crystal & symmetry & case & functional & remark & ΔE_f [eV] \\
\hline
NaLuRuH6 & F-43m & neutral Na vacancy, 36-atom cell, from the pure elements & r²SCAN & - & 3.74 \\
Cr3B2 & P4/mbm & neutral H interstitial, 30-atom cell, B-rich & r²SCAN+rVV10 & doubtful: it includes the strain energy of another functional's geometry & 0.72 \\
Ca2Pd3Au & R-3m & neutral H interstitial, 24-atom cell, from the pure elements & HSE & doubtful: it includes the strain energy of another functional's geometry & 0.10 \\
Nb2W3Mo2 & R-3m & neutral Nb vacancy, 28-atom cell, from the pure elements & DFT-LDA & doubtful: it includes the strain energy of another functional's geometry & 4.52 \\
Ba2AgO6I & R-3 & neutral Vac(Ag) center, 40-atom cell, from the pure elements & r²SCAN+D3(BJ)-ATM & - & 0.72 \\
ScRhCuSi2 & I-4m2 & neutral Si(Rh) center, 25-atom cell, from the pure elements & SevenNet-0 (machine-learned potential) & - & 1.97 \\
In2GaAlP4 & Pm & neutral Vac(In) center (site 2 of 4), 32-atom cell, from the pure elements & GGA-PBEsol & - & 3.96 \\
AuAg5Te8 & I-4 & neutral Ag(i) center, 28-atom cell, from the pure elements & GGA-PBEsol & - & 0.02 \\